Computed values

crystal & symmetry & case & theory & remark & E$_{vac}$ − E$_F$ [eV] \\
\hline
CdI$_2$ & - & neutral iodine-site vacancy (VI) in a sheet, supercell of 36 atoms & mBEEF & - & 3.88 \\
MgNbCo2 & Fm-3m & (110) surface, 10.6 Å film & HSE06 & doubtful & 4.28 \\
CrZn$_4$ & - & (110)-cut slab, parent-cubic {210} orientation, thickness of about 13 Å, with replacement of the outermost zinc by copper & PBEsol & - & 4.60 \\
Ti$_2$TaNi$_2$Al$_5$ & P4/mbm & (1 0 1) face, t$_{film}$ = 7.1 Å & vdW-DF2 & - & 4.34 \\
IrAgGe$_2$ & Pmn2$_1$ & (1 0 0) face, t$_{film}$ = 7.4 Å & r²SCAN & - & 4.27 \\
Ni2CuAl4 & R-3m & (11-20) surface, 10.1 Å film & LDA & - & 4.82 \\
Ni$_2$AuIn$_4$ & - & (10$\bar{1}$1)-cut slab, roughly 7 angstroms thick, using the ordered phase's crystallographic axes, outermost indium atoms replaced by silver & PBEsol & - & 4.30 \\
TiNb$_2$Cu & P4mm & (1 1 0) face, t$_{film}$ = 4.6 Å & BEEF-vdW & - & 4.40 \\